First-principles data

Co2O3 (space group Pbcn) was studied in Boltzmann equation in r2SCAN, where its off-diagonal fraction κOD/κL at room temperature (BTE, r2SCAN) equals 1.00 %, its ratio of maximum to minimum directional lattice thermal conductivity at room temperature from the Boltzmann transport equation with the r2SCAN functional equals 1.31, its r2SCAN BTE phonon thermal conductivity κph in the direction of poorest heat conduction at room temperature equals 49.47 W m⁻¹ K⁻¹, its mean phonon Γ/ω at room temperature (r2SCAN BTE) equals 0.40 %, its average κL at room temperature (BTE, r2SCAN) equals 58.67 W m⁻¹ K⁻¹ and its mean phonon thermal conductivity κph at room temperature and 20 nm grain size calculated with the r2SCAN functional equals 12.52 W m⁻¹ K⁻¹. Within HSE06+D3, Ba3Sc2O5Cl2 (space group I4/mmm) is found to have a total magnetic moment per atom of 0.00 μB per atom. Within Ziman's formula (on r2SCAN's electron-phonon coupling, with PBEsol's spin-orbit correction), Zr2Pd2Au (space group Cmcm) is found to have a temperature coefficient of the phonon-limited resistivity at room temperature (r2SCAN, with any spin-orbit correction) of 0.348 % per K. Within r2SCAN+rVV10, the (0001) face of ilmenite TiCdO₃ is found to have a γ_surf of 1.05 J/m^2. Within optB86b-vdW, TiSb2H (space group R3m) is found to have a heat of formation of -0.25 eV/atom. Within r2SCAN+rVV10, Sc₄O (space group No. 64) is found to have a shear modulus of 43 GPa and a Young's modulus (Y) of 109 GPa. The (0001) surface of Ni2Se3 (space group P-31c) was studied in r2SCAN+rVV10, where its γ_surf equals 0.63 J/m^2. Within PBEsol, Mg₆SiO₈ (space group No. 225) is found to have a mass per unit volume of 3.47 g/cm3 and an energy above the convex hull of competing phases of 28 meV per atom. Within r²SCAN, the (110) surface of orthorhombic BeSiN2 (space group Pna21) is found to have an ionization potential (IP) of 5.49 eV. AgHgAsO4 (space group Fdd2) was studied in r²SCAN, where its shear modulus equals 12 GPa and its Young's modulus (Y) equals 35 GPa. Na3LaO3 (space group Pm-3m) was studied in Boltzmann equation in r2SCAN, where its off-diagonal fraction κOD/κL at room temperature (BTE, r2SCAN) equals 6.30 %, its ratio of maximum to minimum directional lattice thermal conductivity at room temperature from the Boltzmann transport equation with the r2SCAN functional equals 1.00, its r2SCAN BTE phonon thermal conductivity κph in the direction of poorest heat conduction at room temperature equals 5.63 W m⁻¹ K⁻¹, its mean relative phonon linewidth at room temperature (r2SCAN) equals 4.2 % and its average κL at room temperature (BTE, r2SCAN) equals 5.63 W m⁻¹ K⁻¹. Within r2SCAN+rVV10, the (111) face of CrB-type PtZr is found to have an E_vac − EF of 4.04 eV. Within PBEsol, ZnSc₄S₂ (space group No. 63) is found to have a heat of formation of -1.28 eV/atom. The (110) face of V₄SnO₁₂ (space group No. 5) was studied in r2SCAN+rVV10 (remark: may be polar), where its γ_surf equals 0.64 J/m^2. Within HSE06, on the structure from r2SCAN+U, of the electrons alone, at long wavelengths, triclinic perovskite NiBiO₃ is found to have a double refraction of 0.175 and an index of refraction of 2.586. Within r²SCAN, Cr₄GaCuTe₈ (space group No. 216) is found to have a heat of formation of -0.43 eV/atom. Within HSE06, BeB₂C₂ (space group No. 59) is found to have a volume of 7.7 Å³/atom. Within TASK, Al₂Mg₃Se₆ (space group No. 166) is found to have a calculated TASK band gap indirectness (E_dir − Eg) of 0.10 eV. Within HSE06, CdAg₂GeTe₄ (space group No. 82) is found to have a heat of formation of -0.27 eV/atom. Cr₂FeSe₄ (space group No. 12) was studied in r²SCAN, where its mass per unit volume equals 5.81 g/cm3, its energy above the convex hull of competing phases equals 23 meV per atom and its cohesive energy of the solid equals 3.80 eV/atom. As measured, it has a density of 5.71 g/cm³ (monoclinic, NiAs-related, X-ray). alpha-WB (space group I41/amd) (wavelength: 633, thickness: 10) was studied in r2SCAN, from the optical spectrum, where its conduction-electron plasma energy equals 5.91 eV. Within r2SCAN+rVV10, InYSe₃ (space group No. 160) is found to have a mass per unit volume of 5.12 g/cm3, an energy above the convex hull of competing phases of 26 meV per atom and a cohesive energy of the solid of 4.43 eV/atom. The (001) face of Th₅Ge₄S (space group No. 87) was studied in r²SCAN, where its γ_surf equals 0.91 J/m^2. The (210) face of CoV₃ (space group No. 223) (spin-unpolarized) was studied in r²SCAN, where its γ_surf equals 3.23 J/m^2. Within G0W0 from r2SCAN (with r2SCAN's spin-orbit coupling added), ZnInAsSe (space group R3m) is found to have a calculated G0W0+SOC direct band gap of 0.99 eV and a calculated difference between the direct and fundamental band gaps (G0W0+SOC) of 0.00 eV. Mn₆ZrSi₆ (space group No. 191) was studied in r²SCAN, where its volume equals 13.0 Å³/atom. Bi₅Sn₂Ba₄ (space group No. 139) was studied in r²SCAN, where its volume equals 40.5 Å³/atom. Within HSE06, WOI₂Br (space group No. 136) is found to have a heat of formation of -0.81 eV/atom. Ga₃In₂La₃O₁₂ (space group No. 230) was studied in TASK, where its calculated TASK band gap indirectness (E_dir − Eg) equals 0.00 eV. ZrBaSi₃O₉ (space group No. 188) was studied in HSE06, where its calculated Eg equals 6.52 eV. Within r²SCAN, the (211) face of BeTa₂ (space group No. 140) is found to have a γ_surf of 2.90 J/m^2. Within HSE06, SbO₅As (space group No. 19) is found to have a calculated Eg^dir of 3.95 eV, a mass per unit volume of 4.57 g/cm3 and an energy above the convex hull of competing phases of -96 meV per atom.